An N atom (bonded to C and Mo; one of 2 alike) of intact adsorbed Mo(NtBu)2(NMe2)2 on OH-terminated m-HfO2(-111) (terminal OH: 2.3 nm⁻², bridging OH: 2.3 nm⁻²) (coverage 0.57 per nm²) was studied in r2SCAN on r2SCAN+rVV10 geometries, where its ground-state Bader charge of N equals -1.10 e, its Bader charge of N with the core hole (hole charge included) equals -1.05 e, its adsorbate Bader electron gain in the core-hole state (overstates charge transfer) equals 0.20 and its max–min spread in initial-state N 1s chemical shifts among like atoms equals 0.13 eV.
Within rev-vdW-DF2, the band of the symmetric Ir-N stretch of N bonded to two C and two Ir (mixed with the torsion of CH3 bonded to N; motion of the slab's own bonds; one mode per cell) at the reacting site after the step SiMe3* → SiMe2* + Me* (earlier: SiMe3(NMe2) dissociates at its bond to NMe2) on bare Ir(111) (1.0 nm² cell) (remark: the product may have lower forms) is found to have an average length of the stretching bonds of 2.140 angstrom.
A Si–vacancy defect pair (Si_{As}–V_{As}) in zinc-blende GaAs (F-43m, no. 216) (net spin 0 μB at charge 0 and 1 μB at charge -1) was studied in r²SCAN (remark: one charge is never the lowest (negative U); such values missed their lab check), where its Franck–Condon shift d_FC in charge state 0, from the geometry of charge state -1 equals 0.35 eV, its Huang-Rhys parameter for charge state 0, from the relaxed geometry of charge state -1 equals 30, its accepting-mode phonon energy ħΩ for charge state 0, along the 0/-1 configuration coordinate equals 11 meV, its Franck–Condon shift d_FC in charge state -1, from the geometry of charge state 0 equals 0.46 eV, its Huang-Rhys parameter for charge state -1, from the relaxed geometry of charge state 0 equals 37 and its accepting-mode phonon energy ħΩ for charge state -1, along the 0/-1 configuration coordinate equals 12 meV.
Within HSE06-D3(BJ)//r2SCAN+rVV10, the etch step *Al + *OH + HI(g) → *Al-I + H2O(g) (HI turning OH into H2O) on amorphous Al2O3 surface with 7.2 OH nm⁻² (1.11 nm² cell) (remark: not checked against measurements; one patch of a glass that a learned potential made; other bonds change too; the surface is metastable, as it has a lower form) is found to have an overall reaction energy, separated reactants to separated products of -0.33 eV and a reaction energy from the separated reactants to the adsorbed products, before desorption of -0.88 eV.
Within r2SCAN ΔSCF, a random atom in Ga-Zn-O in the amorphous phase (Ga:Zn at. ratio 1:1) (defect-free) (remark: not checked against measurements; a learned potential made the glass) is found to have an average O 1s chemical shift from the mean oxygen binding energy in the defect-free film (64 sites) of -0.07 eV, an O 1s core-level shift (CLS) from the mean O 1s BE of the defect-free film, minimum across 64 sites of -1.04 eV, a highest of 64 site-resolved oxygen 1s binding-energy shifts, with the oxygen mean in the defect-free film taken as zero of 0.48 eV, an O 1s ΔBE spread (1σ over 64 sites) of 0.35 eV, an O 1s core-level binding energy shift relative to the O average in the defect-free film, averaged over the 27 sites bonded to 2 Ga and 1 Zn of -0.04 eV and an O 1s core-level binding energy shift relative to the O average in the defect-free film, averaged over the 5 sites bonded to 2 Ga and 2 Zn of -0.10 eV.
Within DD-r2SCAN, a Re dopant on a Ga site in β-Ga2O3 (C2/m, no. 12) (on the Ga site with 4 O neighbours at a mean 1.84 Å, net spin 0 μB at charge +4 and 1 μB at charge +3, in a metastable form at charge +3) (remark: one vibration describes it poorly; such barriers missed their lab check, and real ones can be far lower) is found to have an E_b (Marcus), electron capture, q = +4 of 1.04 eV.
Within HSE, an N atom (bonded to 3 Si at 1.70 to 1.82 Å; 2.8 Å from the defect's centre; 1.6 Å into the amorphous Si3N4 from the interface) at an N dangling bond (backed by two Si) with Se in place of the N (charge +1; spin moment 1 μB; 4.2 Å into the amorphous Si3N4 from the interface) in a stack of SiO2 on Si3N4 (remark: one small model of the interface) is found to have an IAO-derived net atomic charge q(N) in the ground state of -1.11 e.
SiH3Cl* → SiH2Cl* + H* on the Si-terminated MnP-type RhSi(011) surface (b < a < c setting) with 12.6 Si nm⁻² preadsorbed (1.58 nm² cell) was studied in rev-vdW-DF2 (remark: the search may have missed a lower arrangement of the layer), where its Si-H bond length in the transition state (breaking bond) equals 1.68 angstrom, its magnitude of the imaginary frequency at the transition state in the rigid-slab approximation equals 115 cm⁻¹, its total net Bader charge of the adsorbed species in the TS geometry equals -0.28 e and its ZPE difference between transition state and initial state equals -0.08 eV.
Within r2SCAN+rVV10, InMe3 adsorbed on GaN(0001), with H on three in four of the top Ga atoms (coverage 0.95 per nm², intact) (remark: the slab has an unscreened polarization field; at best metastable, as a reacted form is lower in r2SCAN+rVV10; a bond of the surface opens) is found to have an adsorbate net charge from Bader analysis of 0.18 e and a change in vacuum level on adsorption of -1.40 eV.
A vacancy–vacancy defect pair (V_{O}–V_{Si}) in zircon (ZrSiO4) (charge -3, spin 1/2, about Cs symmetry, nucleus: Zr with 7 O at 2.14 to 2.30 Å, with the most spin) was studied in HSE (remark: hardly checked against measurements for such a metal; much of the isotropic part may be the PAW potential's error; the isotropic part is numerically unsure by about 3 MHz; the orbital term is left out, and may be large; the isotropic part lacks core polarization), where its ⁹¹Zr principal hyperfine coupling constant of smallest magnitude equals -44.2 MHz, its intermediate-magnitude principal value of the ⁹¹Zr hyperfine tensor equals -75.0 MHz and its ⁹¹Zr principal hyperfine coupling constant of largest magnitude equals -120 MHz.
the gas-phase protolysis ScCp2Cl + CH3OH → Sc(CH3O)CpCl + CpH was studied in ωB97X-D3(BJ), where its entropy change from separated reactants to the transition state on the singlet potential energy surface at 298 K and 1 bar equals -175.1 J/(mol K) and its zero-point vibrational energy contribution to the enthalpy of activation from separated reactants along the singlet path equals -9.5 kJ mol⁻¹.
Within RPBE ΔSCF on r2SCAN+rVV10 geometries, a surface Co atom (bonded to 7 Si, and to C of the adsorbate; 0.5 Å below the adsorbate-free surface's top heavy atom) beside intact adsorbed Co2(CO)8 on uncovered (111) face of CoSi2 with a terminal silicon–cobalt–silicon trilayer (coverage 0.91 per nm²) (remark: its lab check passed, but had no case like this; at best metastable, as a reacted form is lower) is found to have a ΔE_B(Co 2p3/2) relative to the substrate line of 0.29 eV.
rock salt ZnS with Ca on 33.3% of the cation sites (stress-free, one quasi-random Zn32Ca16S48 cell) was studied in HSE06 on r2SCAN+rVV10 geometries (remark: not checked against measurements), where its valence band offset relative to the wurtzite phase (anion-aligned) equals 0.28 eV and its ΔE_c relative to wurtzite (anion-aligned) equals -0.23 eV.
Within HSE, a Mg–Ti defect pair (Mg_{Hf}–Ti_{Hf}) in ordered Hf0.5Zr0.5O2 (Pc, no. 7) (polar orthorhombic phase, Hf and Zr in alternate (001) planes, charge -1, spin 1/2, about C1 symmetry, nucleus: O with 1 Ti at 1.78 Å, 1 Zr at 2.22 Å and 1 Mg at 2.34 Å, 2.71 Å from the atom with the most spin) (remark: this charge is never the stable one) is found to have a smallest-magnitude principal value of the ¹⁷O hyperfine tensor of -0.71 MHz, a ¹⁷O A-tensor eigenvalue of intermediate magnitude of -0.88 MHz, a largest-magnitude principal value of the ¹⁷O hyperfine tensor of -13.8 MHz and a core-polarization contribution to the ¹⁷O isotropic hyperfine coupling constant of 3.46 MHz.
The reaction O-Mo(NtBu)2(NMe2)* + H2O → O-Mo(NtBu)(NHtBu)(NMe2)(OH)* (addition across a double bond; following O-H* + Mo(NtBu)2(NMe2)2 → O-Mo(NtBu)2(NMe2)* + HNMe2; the grafted Mo is bonded to one O of the surface) on alpha-cristobalite SiO2 (101) surface, single silanol coverage 4.9 /nm² (1.63 nm² cell) was studied in r2SCAN+rVV10, where its ΔZPE‡ (transition state minus adsorbed state) equals -0.11 eV, its difference in zero-point energy between the transition state and the separated reactants equals 0.01 eV and its zero-point vibrational energy (ZPVE) correction to the adsorption energy of the reactant before it reacts equals 0.12 eV.
An Al–N defect pair (Al_{Y}–N_{O}) in C-type Y2O3 (charge +4, C1 symmetry, local vibrational mode: the 6th highest of 6) was studied in r²SCAN, where its mode kinetic energy fraction on O at 1.38 Å from the defect's N equals 0.45, its mode kinetic energy fraction on O at 1.33 Å from the defect's N equals 0.35, its mode kinetic energy fraction on the defect N equals 0.11 and its mode kinetic energy fraction on the defect Al equals 0.02.
An O atom (bonded to 4 Zn; 2.97 Å from the defect) at an O vacancy holding one H (charge +1; as H on metal; the missing O was bonded to 1 Ga and 3 Zn; nearest metals Zn at 1.9 Å, Ga at 2.0 Å, Zn at 2.0 Å, Zn at 2.4 Å and Zn at 3.1 Å) in Ga-Zn-O in the amorphous phase (Ga:Zn at. ratio 1:5) was studied in r²SCAN (remark: not checked against measurements; a learned potential made the glass; without the cell's charged background, about 0.2 eV higher per unit of positive charge; with the core hole its sign may differ), where its initial-state contribution to the O 1s binding energy shift from the average over O atoms in the defect-free film equals -0.11 eV and its O 1s binding energy shift without final-state effects, relative to the same atom in the absence of the defect equals 0.42 eV.
Within r2SCAN molecular dynamics, one impact of a neutral 25 eV Xe atom on bare Si(100), with buckled dimers (p(2×2)) (incident along the normal, on a line that passes 1.79 Å from Si at the top and 0.84 Å from Si 1.4 Å below the top, slab at 0 K, depths below the host's highest atom, negative above it) (remark: one trajectory, not a mean) is found to have a slab KE at t = 64.5 fs of 4.36 eV, a slab KE at t = 70.3 fs of 5.84 eV, a slab KE at t = 223.3 fs of 5.32 eV, a slab KE at t = 433.3 fs of 5.38 eV, a slab KE at t = 601.3 fs of 4.87 eV and a slab KE at t = 787.3 fs of 4.16 eV.
A Hf–N defect pair (Hf_{Ge}–N_{O}) in α-quartz GeO2 (charge +1, spin 1, about C1 symmetry, nucleus: O with 2 Ge at 1.74 Å, 3.04 Å from the atom with the most spin) was studied in HSE, where its smallest-magnitude principal value of the ¹⁷O hyperfine tensor equals -2.79 MHz, its ¹⁷O A-tensor eigenvalue of intermediate magnitude equals -2.86 MHz, its largest-magnitude principal value of the ¹⁷O hyperfine tensor equals -6.21 MHz and its core-polarization contribution to the ¹⁷O isotropic hyperfine coupling constant equals 0.64 MHz.
B4 Co2 Mo1 (Immm, no. 71) (averaged over orientations, single crystal with fully diffuse surfaces) was studied in r2SCAN + spin-orbit coupling + a Boltzmann size-effect model (remark: not checked against measurements; its bulk resistivity comes from a calculation that missed its lab check), where its square-wire resistivity at 295 K and 5 nm linewidth equals 44.4 μΩ·cm, its square-wire resistivity at 295 K and 10 nm linewidth equals 28.1 μΩ·cm, its square-wire resistivity at 295 K and 20 nm linewidth equals 19.7 μΩ·cm and its square-wire resistivity at 295 K and 50 nm linewidth equals 14.7 μΩ·cm.
An O atom (bonded to 2 Ga and 1 Zn; 3.00 Å from the defect) at an O vacancy (charge 0; the missing O was bonded to 2 Ga and 1 Zn; nearest metals Ga at 1.7 Å, Zn at 1.7 Å, Ga at 2.4 Å, Ga at 3.2 Å and Ga at 3.5 Å) in Ga-Zn-O in the amorphous phase (Ga:Zn at. ratio 2:1) was studied in LAK on r2SCAN geometries (remark: such values missed their lab check; a learned potential made the glass), where its ¹⁷O quadrupolar coupling constant C_Q equals 4.01 MHz.
An H atom (neighbours Zn at 1.65 Å (which has 3 O), Ga at 1.73 Å (4 O); nearest O at 2.43 and 2.55 Å) at interstitial H (charge -1; as H on metal; nearest metals Zn at 1.6 Å, Ga at 1.7 Å, Ga at 3.5 Å, In at 3.5 Å and In at 3.6 Å) in amorphous InGaZnO_x (In/Ga/Zn molar ratio 1/1/2) was studied in r²SCAN (remark: such values missed their lab check, which had only other elements; a learned potential made the glass; usually not the lowest form at this charge), where its nuclear quadrupole coupling constant C_Q of ²H equals 0.084 MHz and its quadrupolar asymmetry parameter η_Q equals 0.12.
Within PBE0-D3(BJ)//ωB97X-D3(BJ), gaseous Ir((CH3)3CNH)Cl2 (remark: strong spin-orbit coupling is left out) is found to have a S–T gap (E_triplet − E_singlet) of 29.2 kJ mol⁻¹.
the aqueous oxidation of the Si-Si bond of Si(OH)-Si at a corner of a ten-atom cage cut from silicon and capped with H, as on a (111) face (a cluster model of silicon) by H2O2 with NH3 (3 further explicit waters, etchant at 1 mol/L, its parts already together, multistep oxidation) was studied in r2SCAN-D4/SMD//B3LYP-D4 (remark: this method missed its lab check; the change with temperature is unreliable; rough, as its top isn't a saddle), where its per-bond log10 TST rate (rate in s⁻¹) for 1 M preassociated etchant at T = 80 °C equals 1.3.